Simulation summary

formula  case  functional  remark  result
the reaction Ir(EtCp)(chd)* → Ir(cyclo[C(CH2CH2)CHCHCHCH])(chd)* + H* on Ir(100)  chd: 1,3-cyclohexadiene  rev-vdW-DF2  -  C-H distance in the transition state (breaking bond) 1.42 Å; magnitude of the transition state's imaginary frequency (rigid slab) 723 cm-1; net Bader charge on the adsorbate in the transition state 0.14 e; zero-point correction to the forward barrier -0.20 eV
amorphous InZnO_x (In/Zn = 2/1)  In atom (bonded to 6 O; 2.87 Å from the defect) at interstitial H (charge -1; as a hydroxyl; nearest metals Zn at 2.3 Å, In at 2.5 Å, In at 2.7 Å, In at 2.8 Å and In at 2.9 Å)  HSE06 on r2SCAN geometries  such values missed their lab check, which had only other elements; a learned potential made the glass; it may ionize in a larger cell; metals trap two of the electrons, and in HSE06 such forms are almost never as stable as charge +1  quadrupole coupling C_Q of ¹¹⁵In -163 MHz